{"formula": "NaIn2Br3", "sg": "Immm", "xc": "r2SCAN", "mean electron mass [m_e]": 0.44}
{"formula": "Al₃AsInP₃", "sg": "Pmm2", "xc": "r2SCAN", "calculated band gap [eV]": 1.71}
{"formula": "F₆MoZn", "sg": "P4/mmm", "case": "P4/mmm order with 33% unlike pairs", "xc": "r2SCAN", "volume [Å³/atom]": 16.2}
{"formula": "Al₄CuNi₅", "sg": "P4/mmm", "xc": "PBEsol", "remark": "doubtful", "density of states within about 0.2 eV of the Fermi level [states/eV per atom]": 0.493}